Simulation summary

Zn substituting for Ru at the Σ3 (111)[1-10] symmetric tilt grain boundary in CsCl-type RuAl, areal solute density 3.24 atoms/nm² by r²SCAN → shortest Zn-Ru distance 2.46 Å, shortest Zn-Al distance 2.55 Å, Bader charge of the Zn solute -0.49 e, expansion normal to the boundary, relative to the clean one 0.05 Å